PBE0+D3(BJ)-ATM run on monoclinic AlGaSe8V2 in C2, monoclinic, biaxially strained by -0.75% in the (001) plane (remark: doubtful: it includes the strain energy of another functional's geometry) finished: energy relative to the unstrained cell = 0.794 meV/atom
PBE run on cubic strontium titanium oxide, uniaxial strain ε = +1% along [110] finished: energy relative to the unstrained cell = 0.909 meV/atom, uniaxial stress, positive in tension = 2.651 GPa
r2SCAN run on MgGeN2 in R3m, +0.8% biaxial strain in the (0001) plane finished: energy relative to the unstrained cell = 1.519 meV/atom, mean in-plane stress, positive in tension = 2.752 GPa
SevenNet-l3i5+D3(BJ) (machine-learned potential) run on orthorhombic lanthanum dititanate in Cmc21, orthorhombic, under biaxial strain of -1.5% in the (010) plane, other dimensions fixed finished: energy relative to the unstrained cell = 7.366 meV/atom, mean in-plane stress, positive in tension = -6.519 GPa
PBE+D3 run on CdZnS2 in P-4m2, -4.5% uniaxial strain along [100] finished: energy relative to the unstrained cell = 10.67 meV/atom, uniaxial stress, positive in tension = -3.398 GPa
PET-OMat-S (machine-learned potential) run on trigonal Al2AsGa6P7 in P3m1, trigonal, biaxially strained by +0.75% in the (0001) plane finished: energy relative to the unstrained cell = 1.364 meV/atom, mean in-plane stress, positive in tension = 1.337 GPa
Tersoff (force field) run on zinc-blende SiGe in F-43m, -1.2% biaxial strain in the (110) plane finished: energy relative to the unstrained cell = 3.749 meV/atom, mean in-plane stress, positive in tension = -2.395 GPa
CHGNet 0.3.0 (machine-learned potential) run on Nb2CO in P-6m2, +1.5% shear strain between [11-20] and [1-100] finished: energy relative to the unstrained cell = 0.394 meV/atom, shear stress = 0.729 GPa
PBE run on Al2PAs in R3m, +3% biaxial strain in the (0001) plane finished: energy relative to the unstrained cell = 19.63 meV/atom, mean in-plane stress, positive in tension = 4.525 GPa
PET-MAD-S 1.6 (machine-learned potential) run on Hf3CN2 in P6322, +1.6% biaxial strain in the (0001) plane finished: energy relative to the unstrained cell = 9.880 meV/atom, mean in-plane stress, positive in tension = 8.080 GPa
LAK run on cubic lead difluoride, biaxially strained by +1.5% in the (111) plane finished: energy relative to the unstrained cell = 1.995 meV/atom, mean in-plane stress, positive in tension = 1.450 GPa
PET-MAD-S 1.6 (machine-learned potential) run on tetragonal AsGaInP in P-4m2, tetragonal, biaxially strained by +1.5% in the (001) plane finished: energy relative to the unstrained cell = 3.182 meV/atom, mean in-plane stress, positive in tension = 1.388 GPa